Calculated properties

We ran DD-PBE0 on the zinc gallium aluminum sulfide ZnGaAlS<sub>4</sub> (I-4, #82) and found that its calculated maximum bandgap in the neighbourhood of the Fermi energy is 4.341 eV and its calculated E<sub>LUMO</sub> − E<sub>HOMO</sub> is 4.341 eV.
When a Pd-for-Ti substitution (Pd<sub>Ti</sub>) in anatase (TiO<sub>2</sub>) (10% Pd-doped) is calculated with HSE06, the calculated maximum bandgap in the neighbourhood of the Fermi energy is 3.318 eV and the calculated E<sub>LUMO</sub> − E<sub>HOMO</sub> is 3.318 eV. Measurements on undoped TiO2 (anatase, I41/amd) find a band gap of 3.2 eV (bulk value).
We ran HSE06 on a Sb-for-Zn substitution (Sb<sub>Zn</sub>) in ilmenite-type ZnSiO<sub>3</sub> (R-3, #148) (1 out of 8) and found that its calculated maximum bandgap in the neighbourhood of the Fermi energy is 3.999 eV and its calculated E<sub>LUMO</sub> − E<sub>HOMO</sub> is 0.000 eV.
When a neutral Pd interstitial (Pd<sub>i</sub>) in rubidium palladium selenide Rb<sub>2</sub>PdSe<sub>2</sub> (Immm, #71) (cell size N<sub>atoms</sub> = 35) is calculated with HISS, the calculated maximum bandgap in the neighbourhood of the Fermi energy is 1.792 eV and the calculated E<sub>LUMO</sub> − E<sub>HOMO</sub> is 1.792 eV.